Calculated properties

Crystal & Space group & Method & Remark & Result \\
\hline
(001) Cs$_2$Ag$_2$PdTe$_3$ surface & P2$_1$/m, monoclinic & RPBE & on (001), next to Ag, Cs and Te & dissociative adsorption barrier of gas-phase O$_2$ (RPBE) 0.30 eV; RPBE activation energy for O$_2$* dissociation 0.67 eV; O$_2$ dissociation TS energy (RPBE) 0.30 eV \\
(010) K$_2$MgAu$_9$ surface & Pmmm, orthorhombic & RPBE & on (010), next to Au and K & dissociative adsorption barrier of gas-phase O$_2$ (RPBE) 0.84 eV; RPBE activation energy for O$_2$* dissociation 1.47 eV; O$_2$ dissociation TS energy (RPBE) 0.84 eV; RPBE dissociative adsorption energy of O$_2$ (adjacent fragments) -0.20 eV \\